Q: What does optB88-vdW give for Al substituting for In in PdZnIn4 (space group P4/mmm) (1 in 16) (remark: doubtful: it includes the strain energy of another functional's geometry)?
A: The substitution energy is -0.05 eV.

Q: What does DFT-r2SCAN give for the Ni_Co defect in Ti-Mo-Co compound Ti2MoCo (space group P4/mmm) (substituted fraction x = 1/8)?
A: The substitution energy is -0.21 eV.

Task: estimate the DFT-PBEsol result for the As_Se defect in Cd3SeTe2 (space group Cc) (substituted fraction x = 1/6).
Answer: substitution energy 1.83 eV

Task: estimate the MACE-MPA-0 (machine-learned potential) result for the O_N defect (site 3 of 6) in In7N6As (space group P1) (substituted fraction x = 1/12).
Answer: substitution energy -2.79 eV

Q: What does DFT-HSE06 give for In substituting for Ge (site 3 of 3) in Ca2NbPt3Ge4 (space group C222) (1 in 12)?
A: The substitution energy is 1.39 eV.

Task: estimate the vdW-DF2 result for Cd substituting for Al in LuAlB2O6 (space group R-3) (1 in 4) (remark: doubtful: it includes the strain energy of another functional's geometry).
Answer: substitution energy 7.50 eV

Q: What does PET-OMat-S (machine-learned potential) give for Sb substituting for Ge (14-fold site) in MnRu4Ge3 (space group I4/mmm) (1 in 12)?
A: The substitution energy is 0.99 eV.

Q: What does DFT-HSE06 give for P substituting for As in InAsS (space group P21/m) (1 in 8)?
A: The substitution energy is 0.34 eV.

Q: What does N12 give for W substituting for In in YInO3 (space group P63cm) (1 in 6) (remark: doubtful: it includes the strain energy of another functional's geometry)?
A: The substitution energy is 1.20 eV.

Q: What does BEEF-vdW give for the Br_Cl defect (2-fold site) in H8CdCuO4Cl4 (space group P-1) (substituted fraction x = 1/12) (remark: doubtful: it includes the strain energy of another functional's geometry)?
A: The substitution energy is 0.36 eV.

Task: estimate the DFT-HSE06 result for the Cu_Co defect in Co-Pt compound CoPt7 (space group Fm-3m) (substituted fraction x = 1/4) (remark: doubtful: it includes the strain energy of another functional's geometry).
Answer: substitution energy 0.99 eV

Task: estimate the DFT-r2SCAN result for the Ag_Ni defect (site 2 of 7) in CoNi7Ge4 (cobalt nickel germanide) (space group Pm) (substituted fraction x = 1/14).
Answer: substitution energy 1.78 eV

Task: estimate the PET-OMat-S (machine-learned potential) result for the Au_Si defect in K2NiF4-type dicalcium silicate (space group I4/mmm) (substituted fraction x = 1/5).
Answer: substitution energy 10.29 eV

Task: estimate the MACE-MPA-0 (machine-learned potential) result for the Sc_Zr defect in Ti2ZrMoC4 (titanium zirconium molybdenum carbide) (space group R3m) (substituted fraction x = 1/4).
Answer: substitution energy 0.26 eV

Q: What does r²SCAN+rVV10 give for the As_Fe defect in L10 NiFe (substituted fraction x = 1/16) (remark: doubtful: it includes the strain energy of another functional's geometry)?
A: The substitution energy is 0.02 eV.

Q: What does DFT-r2SCAN give for the Cu_Ni defect (next to 6 Ir, 2 Ni and 4 Zr) in Zr-Ir-Ni compound Zr2Ir3Ni3 (space group Pmmm) (substituted fraction x = 1/12)?
A: The substitution energy is 0.21 eV.